Computed values

With PBEsol, we obtain for TaCaN2 (R-3m) (wavelength: 633, thickness: 10) a smallest principal value of ħω_p of 4.13 eV, a second-highest principal plasma energy divided by the highest of 1, a transparency bandwidth above the lowest plasmon energy of 0.00 eV, a reflectance at 633 nm of 28 %, a plasmonic quality factor −ε_1/ε_2 at 633 nm of 0.00 and a lightness in CIE L*a*b* colour space of 60.

With PBEsol, we obtain for MgTi4O8 (F-43m) (wavelength: 633, thickness: 10) a smallest principal value of ħω_p of 2.51 eV, a second-highest principal plasma energy divided by the highest of 1, a reflectance at 633 nm of 3 %, a plasmonic quality factor −ε_1/ε_2 at 633 nm of 0.00, a lightness in CIE L*a*b* colour space of 33 and a CIE a* of -6.

With PBEsol, we obtain for VTiC2 (R-3m) (wavelength: 633, thickness: 10) a smallest principal value of ħω_p of 4.70 eV, a second-highest principal plasma energy divided by the highest of 0.96, a reflectance at 633 nm of 46 %, a plasmonic quality factor −ε_1/ε_2 at 633 nm of 0.00, a lightness in CIE L*a*b* colour space of 76 and a CIE a* of -1.

Calculations on Ru3Ge7 (Im-3m) (wavelength: 555, thickness: 200) with PBEsol yield a smallest principal value of ħω_p of 3.00 eV, a second-highest principal plasma energy divided by the highest of 1, a reflectance at 555 nm of 43 %, a plasmonic quality factor −ε_1/ε_2 at 555 nm of 0.00, a lightness in CIE L*a*b* colour space of 71.4 and a CIE a* of 0.00.

Calculations on Cu2BaKTe4 (I4mm) (wavelength: 633, thickness: 10) with PBEsol yield a smallest principal value of ħω_p of 0.16 eV, a second-highest principal plasma energy divided by the highest of 1, a transparency bandwidth above the lowest plasmon energy of 0.00 eV, a reflectance at 633 nm of 17 %, a plasmonic quality factor −ε_1/ε_2 at 633 nm of 0.00 and a lightness in CIE L*a*b* colour space of 55.

Calculations on Ga2Cr (C2/c) (wavelength: 633, thickness: 10) with r²SCAN yield a smallest principal value of ħω_p of 2.11 eV, a second-highest principal plasma energy divided by the highest of 0.92, a reflectance at 633 nm of 59 %, a plasmonic quality factor −ε_1/ε_2 at 633 nm of 0.00, a lightness in CIE L*a*b* colour space of 80 and a CIE a* of 1.

With r²SCAN, we obtain for Al7Mg (Fm-3m) (wavelength: 555, thickness: 10) a smallest principal value of ħω_p of 10.07 eV, a second-highest principal plasma energy divided by the highest of 1, a reflectance at 555 nm of 89 %, a plasmonic quality factor −ε_1/ε_2 at 555 nm of 2.08, a lightness in CIE L*a*b* colour space of 95 and a CIE a* of -2.

With PBEsol, we obtain for Au3Pd2Sr3 (Cmcm) (wavelength: 633, thickness: 10) a smallest principal value of ħω_p of 2.64 eV, a second-highest principal plasma energy divided by the highest of 0.85, a reflectance at 633 nm of 47 %, a plasmonic quality factor −ε_1/ε_2 at 633 nm of 0.09, a lightness in CIE L*a*b* colour space of 73 and a CIE a* of -1.

Calculations on TiSc3N4 (Cmmm) (wavelength: 633, thickness: 10) with PBEsol yield a smallest principal value of ħω_p of 4.75 eV, a second-highest principal plasma energy divided by the highest of 0.99, a transparency bandwidth above the lowest plasmon energy of 0.35 eV, a reflectance at 633 nm of 24 %, a plasmonic quality factor −ε_1/ε_2 at 633 nm of 0.00 and a lightness in CIE L*a*b* colour space of 59.

With PBEsol, we obtain for Ni3Ta2Si (P63/mmc) (wavelength: 633, thickness: 10) a smallest principal value of ħω_p of 2.70 eV, a second-highest principal plasma energy divided by the highest of 0.78, a reflectance at 633 nm of 55 %, a plasmonic quality factor −ε_1/ε_2 at 633 nm of 0.04, a lightness in CIE L*a*b* colour space of 79 and a CIE a* of 0.00.

Calculations on C11b WSi2 with r²SCAN yield a smallest principal value of ħω_p of 2.62 eV, a second-highest principal plasma energy divided by the highest of 0.89, a solar absorptivity of a planar surface of 57 %, a T_vis (daylight, 200 nm thick film) of 1 %, a plasmonic quality factor −ε_1/ε_2 at 555 nm of 0.00 and a reflectance at 555 nm of 46 %.

Calculations on Bi2CdBa (I4/mmm) with r2SCAN+rVV10 yield a smallest principal value of ħω_p of 0.52 eV and a second-highest principal plasma energy divided by the highest of 1.

With r²SCAN, we obtain for Hf4ZrN5 (I4/m) a smallest principal value of ħω_p of 7.62 eV, a second-highest principal plasma energy divided by the highest of 0.86, a solar absorptivity of a planar surface of 9 %, a T_vis (daylight, 10 nm thick film) of 60 %, a plasmonic quality factor −ε_1/ε_2 at 633 nm of 8.96 and a reflectance at 633 nm of 95 %.

With r²SCAN, we obtain for NbRuSr2O6 (I4/m) a smallest principal value of ħω_p of 2.15 eV, a second-highest principal plasma energy divided by the highest of 1, a solar absorptivity of a planar surface of 75 %, a T_vis (daylight, 10 nm thick film) of 57 %, a plasmonic quality factor −ε_1/ε_2 at 633 nm of 0.00 and a reflectance at 633 nm of 31 %.

Calculations on ScCa2O3 (Immm) with r²SCAN yield a smallest principal value of ħω_p of 3.87 eV, a second-highest principal plasma energy divided by the highest of 0.99, a solar absorptivity of a planar surface of 41 %, a plasmonic quality factor −ε_1/ε_2 at 1550 nm of 5.70, a reflectance at 1550 nm of 94 % and a reflectivity difference ΔR between polarisations at λ = 1550 nm of 4 points.

With r²SCAN, we obtain for Hf3ScN4 (Pm-3m) a smallest principal value of ħω_p of 8.10 eV, a second-highest principal plasma energy divided by the highest of 1, a solar absorptivity of a planar surface of 13 %, a T_vis (daylight, 10 nm thick film) of 75 %, a plasmonic quality factor −ε_1/ε_2 at 633 nm of 9.75 and a reflectance at 633 nm of 95 %.

With r²SCAN, we obtain for NaCl-type ThN (wavelength: 633, thickness: 10) a smallest principal value of ħω_p of 6.67 eV, a second-highest principal plasma energy divided by the highest of 1, a transparency bandwidth above the lowest plasmon energy of 0.00 eV, a reflectance at 633 nm of 67 %, a plasmonic quality factor −ε_1/ε_2 at 633 nm of 1.31 and a lightness in CIE L*a*b* colour space of 80.

Calculations on Nb3InN4 (Pm-3m) (wavelength: 800, thickness: 10) with PBEsol yield a smallest principal value of ħω_p of 7.34 eV, a second-highest principal plasma energy divided by the highest of 1, a reflectance at 800 nm of 92 %, a plasmonic quality factor −ε_1/ε_2 at 800 nm of 3.96, a lightness in CIE L*a*b* colour space of 89 and a CIE a* of 0.00.

Calculations on In3Se4 (R-3m) (wavelength: 633, thickness: 10) with PBEsol yield a smallest principal value of ħω_p of 1.47 eV, a second-highest principal plasma energy divided by the highest of 1, a reflectance at 633 nm of 33 %, a plasmonic quality factor −ε_1/ε_2 at 633 nm of 0.00, a lightness in CIE L*a*b* colour space of 67 and a CIE a* of -2.

With r²SCAN, we obtain for pyrite-type Ir3Te8 (R-3) a smallest principal value of ħω_p of 1.49 eV, a second-highest principal plasma energy divided by the highest of 1, a solar absorptivity of a planar surface of 55 %, a T_vis (daylight, 200 nm thick film) of 0.00 %, a plasmonic quality factor −ε_1/ε_2 at 555 nm of 0.00 and a reflectance at 555 nm of 47 %.

With PBEsol, we obtain for ScNiBC (P4/nmm) (wavelength: 633, thickness: 10) a smallest principal value of ħω_p of 2.74 eV, a second-highest principal plasma energy divided by the highest of 0.76, a reflectance at 633 nm of 50 %, a plasmonic quality factor −ε_1/ε_2 at 633 nm of 0.00, a lightness in CIE L*a*b* colour space of 76 and a CIE a* of 0.00.

With PBEsol, we obtain for InTa2Ti2 (I4/mmm) (wavelength: 555, thickness: 200) a smallest principal value of ħω_p of 1.90 eV, a second-highest principal plasma energy divided by the highest of 1, a reflectance at 555 nm of 51 %, a plasmonic quality factor −ε_1/ε_2 at 555 nm of 0.06, a lightness in CIE L*a*b* colour space of 78.4 and a CIE a* of 4.

With r²SCAN, we obtain for IrAl3 (P63/mmc) (wavelength: 633, thickness: 10) a smallest principal value of ħω_p of 3.33 eV, a second-highest principal plasma energy divided by the highest of 0.93, a reflectance at 633 nm of 38 %, a plasmonic quality factor −ε_1/ε_2 at 633 nm of 0.00, a lightness in CIE L*a*b* colour space of 68 and a CIE a* of 0.00.

With r²SCAN, we obtain for AlMgY3 (P42nm) (wavelength: 555, thickness: 200) a smallest principal value of ħω_p of 0.91 eV, a second-highest principal plasma energy divided by the highest of 0.65, a reflectance at 555 nm of 46 %, a plasmonic quality factor −ε_1/ε_2 at 555 nm of 0.11, a lightness in CIE L*a*b* colour space of 74.2 and a CIE a* of 3.